Simulation summary

MACE-MPA-0+D3(BJ) (machine-learned potential) gives monoclinic MgIn2SeSTe2 [Pc] a polycrystalline transverse sound velocity of 1.696 km/s and a θD^el of 180.4 K.
DFT-PBEsol predicts that orthorhombic MgCd5S6 [C222] has a polycrystalline transverse sound velocity of 1.991 km/s and a θD^el of 230.3 K.
SevenNet-0 (machine-learned potential) gives triclinic AuCu2GeTe4 [P1] a polycrystalline transverse sound velocity of 1.003 km/s and a θD^el of 111.7 K.
DFT-PBEsol predicts that anatase-type SnO2 [I41/amd] has a polycrystalline transverse sound velocity of 2.865 km/s and a θD^el of 400.1 K. Experiment gives SnO2 (P42/mnm) a Debye temperature of 570 K. Experiment gives SnO2 (rutile, P42/mnm) a transverse speed of sound of 3.84 km/s.
DFT-r2SCAN gives Mg2HfZrN4 [P2/m] a polycrystalline transverse sound velocity of 4.495 km/s and a θD^el of 658.4 K.
MACE-MPA-0 (machine-learned potential) gives tetragonal Fe7InCN [P42/mmc] a polycrystalline transverse sound velocity of 3.346 km/s and a θD^el of 497.3 K.
DFT-HSE06 predicts that tetragonal Ca3Ag2Sn [P4/mmm] (remark: doubtful) has a polycrystalline transverse sound velocity of 2.103 km/s and a θD^el of 232.6 K.
DFT-PBEsol predicts that orthorhombic Tl2MnFCl3 [Immm] (remark: not the ground state) has a polycrystalline transverse sound velocity of 1.157 km/s and a θD^el of 135.0 K.
DFT-r2SCAN gives trigonal NaCrSe2 [P-3m1] a polycrystalline transverse sound velocity of 2.710 km/s and a θD^el of 325.2 K.
DFT-PBEsol predicts that orthorhombic CaPb2Te3 [Immm] (on the lattice of CaSn2Te3) has a polycrystalline transverse sound velocity of 1.897 km/s and a θD^el of 199.5 K.
PET-OMat-S (machine-learned potential) gives tetragonal Ca3PbSe4 [I4/mmm] a polycrystalline transverse sound velocity of 2.479 km/s and a θD^el of 271.3 K.
DFT-PBEsol gives tetragonal Ti5Fe4Ir [P4/mmm] a polycrystalline transverse sound velocity of 3.216 km/s and a θD^el of 457.6 K.